{"formula": "Y₂Mn₂CoCuGe₄", "sg": "C222, orthorhombic", "xc": "hybrid DFT (HSE06)", "remark": "doubtful", "DOS spin polarization near EF [%]": -25.93}